DFT results

compound	space group	case	method	calculated E_gap [eV]
AlIrY	Imma	-	DFT-PBE	0.0
S2Se2SnZr	P3m1	2/2 SL	PBE0	2.0